Computed values

LDA gives VClBr3 in Pmn21 (remark: doubtful: it includes the strain energy of another functional's geometry) a formation energy from the elements of -1.33 eV atom⁻¹. PBEsol gives monoclinic As$_{4}$Ca$_{3}$Hg$_{2}$ in C2/m, No. 12 a formation energy from the elements of -0.74 eV atom⁻¹. BEEF-vdW predicts that orthorhombic ordered Cd$_{0.6}$Hg$_{0.4}$Se in Imm2, No. 44 has a formation energy from the elements of -0.40 eV atom⁻¹. PET-OMat-S (machine-learned potential) gives Mn8FeCoZn2 in I4/mmm (remark: not the ground state) a formation energy from the elements of 0.04 eV atom⁻¹. vdW-DF3-opt1 gives monoclinic F$_{6}$HgN$_{6}$Zn$_{2}$ in C2/m, No. 12 (remark: doubtful: the cell isn't fully relaxed) a formation energy from the elements of -1.20 eV atom⁻¹. SevenNet-0 (machine-learned potential) gives rhombohedral CaCuF$_{6}$ in R$\bar{3}$, No. 148 a formation energy from the elements of -2.12 eV atom⁻¹. r2SCAN+SOC gives PdAg2Sn4 in C2/m a formation energy from the elements of -0.08 eV atom⁻¹. HSE06 gives monoclinic Ge$_{2}$SbSeTe$_{2}$ in Pm, No. 6 (remark: doubtful: it includes the strain energy of another functional's geometry) a formation energy from the elements of -0.03 eV atom⁻¹. MACE-MPA-0 (machine-learned potential) gives tetragonal Ag$_{4}$Au$_{4}$Cu in I$\bar{4}$2m, No. 121 a formation energy from the elements of 0.07 eV atom⁻¹. r2SCAN predicts that Cr3Pt in Pm-3m has a formation energy from the elements of 0.26 eV atom⁻¹. r2SCAN gives monoclinic CoRhSe$_{4}$V in Cm, No. 8 a formation energy from the elements of -0.61 eV atom⁻¹. AM05 gives Ag3SO3F3 in R3 a formation energy from the elements of -0.94 eV atom⁻¹. r2SCAN gives tetragonal titanium tritelluride in P4/mmm, No. 123 a formation energy from the elements of -0.17 eV atom⁻¹. r2SCAN predicts that rhombohedral AuGa$_{4}$Mg$_{5}$ in R$\bar{3}$m, No. 166 has a formation energy from the elements of -0.14 eV atom⁻¹. MS2 gives tetragonal ordered AgAl$_{0.5}$Ga$_{0.5}$Se$_{2}$ in I$\bar{4}$, No. 82 (remark: doubtful: it includes the strain energy of another functional's geometry) a formation energy from the elements of -0.51 eV atom⁻¹. PET-MAD-S 1.6 (machine-learned potential) predicts that TaTiNb5Pd in Immm has a formation energy from the elements of -0.04 eV atom⁻¹. LDA gives hexagonal yttrium monotelluride in P$\bar{6}$m2, No. 187 a formation energy from the elements of -1.40 eV atom⁻¹. r2SCAN predicts that tetragonal Ga$_{2}$MnNd$_{2}$Re in P$\bar{4}$m2, No. 115 (remark: doubtful: it includes the strain energy of another functional's geometry) has a formation energy from the elements of -0.17 eV atom⁻¹. PBEsol predicts that D019 Fe$_{3}$Ge in P6$_{3}$/mmc, No. 194 has a formation energy from the elements of -0.14 eV atom⁻¹. PBEsol predicts that MnP2 in P6/mmm (remark: not the ground state) has a formation energy from the elements of 0.38 eV atom⁻¹. MACE-MPA-0 (machine-learned potential) predicts that monoclinic O$_{3}$SbSr in C2/m, No. 12 has a formation energy from the elements of -2.19 eV atom⁻¹. HSE06 gives tetragonal In$_{3}$N$_{7}$Sc$_{4}$ in I4/mmm, No. 139 (I4/mmm atomic arrangement with 57% mixed pairs) a formation energy from the elements of -1.07 eV atom⁻¹. LDA gives tetragonal CdS$_{5}$Sr$_{4}$ in I4/m, No. 87 (remark: doubtful: it includes the strain energy of another functional's geometry) a formation energy from the elements of -2.06 eV atom⁻¹. HSE06 gives cubic Ca$_{2}$Pt in Fm$\bar{3}$m, No. 225 (remark: doubtful: it includes the strain energy of another functional's geometry) a formation energy from the elements of -0.75 eV atom⁻¹. HSE06 predicts that tetragonal Co$_{4}$FeMn$_{4}$Pt in P4mm, No. 99 (remark: doubtful: the cell isn't fully relaxed) has a formation energy from the elements of -0.14 eV atom⁻¹. OFR2 gives tetragonal Ag$_{7}$Al in I4/mmm, No. 139 (remark: doubtful: it includes the strain energy of another functional's geometry) a formation energy from the elements of -0.02 eV atom⁻¹. r2SCAN+rVV10 gives monoclinic CaCl$_{4}$Sn in C2/m, No. 12 a formation energy from the elements of -1.93 eV atom⁻¹. PBEsol gives hexagonal iron(II) telluride in P6$_{3}$/mmc, No. 194 a formation energy from the elements of 0.00 eV atom⁻¹. rev-vdW-DF2 predicts that triclinic S$_{6}$SnTa$_{2}$ in P1, No. 1 (P1 ordering) (remark: doubtful: it includes the strain energy of another functional's geometry) has a formation energy from the elements of -0.93 eV atom⁻¹. PBEsol predicts that monoclinic B$_{2}$Ni$_{3}$Pd$_{2}$ in C2/m, No. 12 has a formation energy from the elements of -0.28 eV atom⁻¹. PBEsol gives rhombohedral CoSiTa in R$\bar{3}$m, No. 166 a formation energy from the elements of -0.24 eV atom⁻¹. HSE06 gives YPdP in P-6m2 a formation energy from the elements of -1.47 eV atom⁻¹.